RuO2(100)–Ni(111) interface by r²SCAN+rVV10 -> ideal work of separation 2.55 J/m2, work of adhesion (capped at twice the metal surface energy) 2.55 J/m2, Young–Dupré contact angle 88 deg, metal–substrate distance 1.40 angstrom
P63/mmc Ti2AlC(0001) on I-42d MgGeP2(110) by r²SCAN+rVV10 (remark: this method failed a lab check: work of separation) -> ideal work of separation 3.33 J/m2
ZrNi3(0001)/Y2Si2O7(010) interface by r²SCAN+rVV10 (remark: this method failed a lab check: work of separation) -> ideal work of separation 1.46 J/m2
InAs(111)A/Ge2Sb2Te5(0001) interface by r²SCAN+rVV10 -> ideal work of separation 0.40 J/m2, minimum atom–atom distance between film and substrate 3.17 angstrom, interface dipole Δ 0.06 eV
NiSb2(010)/TbHg(110) interface by r²SCAN+rVV10 -> ideal work of separation 1.93 J/m2, minimum atom–atom distance between film and substrate 2.98 angstrom, ΔΦ (NiSb2 relative to TbHg) 1.19 eV
I4/mcm Ni2B(110) on Pnma NiGe(001) by r²SCAN+rVV10 -> ideal work of separation 3.62 J/m2, minimum atom–atom distance between film and substrate 2.27 angstrom, ΔΦ (Ni2B relative to NiGe) 0.18 eV
HoAs(100)/LaMg3(100) interface by r²SCAN+rVV10 -> ideal work of separation 1.20 J/m2, minimum atom–atom distance between film and substrate 2.65 angstrom, ΔΦ (HoAs relative to LaMg3) 0.90 eV
V(110) on MgAl2O4(001) (spinel structure) by r²SCAN+rVV10 (remark: this method failed a lab check: a work of adhesion's change between two substrates) -> ideal work of separation 1.23 J/m2, work of adhesion (capped at twice the metal surface energy) 1.23 J/m2, Young–Dupré contact angle 125 deg
SrF2(110)–Al(111) interface by r²SCAN+rVV10 (remark: this method failed a lab check: a work of adhesion's change between two substrates) -> ideal work of separation 0.54 J/m2, work of adhesion (capped at twice the metal surface energy) 0.54 J/m2, Young–Dupré contact angle 118 deg
HfPdSn(110)/MgF2(100) interface by r²SCAN+rVV10 -> ideal work of separation 0.61 J/m2, minimum atom–atom distance between film and substrate 2.13 angstrom, interface dipole Δ -0.10 eV
PtGe(001)/SrTiN2(001) interface by r²SCAN+rVV10 (remark: this method failed a lab check: work of separation) -> ideal work of separation 1.56 J/m2
Si-terminated Ti3SiC2(0001)–Ga(010) interface by r²SCAN+rVV10 -> ideal work of separation 2.23 J/m2, work of adhesion (capped at twice the metal surface energy) 2.23 J/m2, Young–Dupré contact angle 47 deg, metal–substrate distance 2.23 angstrom